Simulation summary

r2SCAN run on rhombohedral Rh3Pb2S2 (space group R-3m, rhombohedral) finished: bare plasma frequency ω_pl = 2.74 eV, root-mean-square Fermi velocity = 3.34 ×10⁵ m/s, λ × ρ_0 = 23.0 ×10⁻¹⁶ Ω m², plasma frequency along the direction where it is lowest = 2.59 eV, ω_p,max = 2.81 eV, ρ_0λ along the best axis = 21.5 ×10⁻¹⁶ Ω m²
r2SCAN run on orthorhombic BaIn2GaGe (space group Imm2, orthorhombic) finished: bare plasma frequency ω_pl = 4.24 eV, root-mean-square Fermi velocity = 9.17 ×10⁵ m/s, λ × ρ_0 = 26.8 ×10⁻¹⁶ Ω m², plasma frequency along the direction where it is lowest = 1.73 eV, ω_p,max = 5.59 eV, ρ_0λ along the best axis = 16.0 ×10⁻¹⁶ Ω m²
r2SCAN run on orthorhombic SmFeSb3 (space group Pbcm, orthorhombic) finished: bare plasma frequency ω_pl = 2.31 eV, root-mean-square Fermi velocity = 3.70 ×10⁵ m/s, λ × ρ_0 = 42.0 ×10⁻¹⁶ Ω m², plasma frequency along the direction where it is lowest = 0.59 eV, ω_p,max = 3.00 eV, ρ_0λ along the best axis = 23.5 ×10⁻¹⁶ Ω m²
r2SCAN run on tetragonal RhPdGa2 (space group P4/mmm, tetragonal) finished: bare plasma frequency ω_pl = 6.15 eV, root-mean-square Fermi velocity = 7.18 ×10⁵ m/s, λ × ρ_0 = 11.2 ×10⁻¹⁶ Ω m², plasma frequency along the direction where it is lowest = 5.34 eV, ω_p,max = 7.52 eV, ρ_0λ along the best axis = 8.68 ×10⁻¹⁶ Ω m²